Calculated properties

According to LAK, Na (space group Im-3m) has a characteristic Debye temperature Θ of 158 K. Experimentally, it has a Debye temperature of 158 K (low temperature limit). At the HSEsol level, LaAuSb2 (space group P4/nmm) shows a characteristic Debye temperature Θ of 230 K.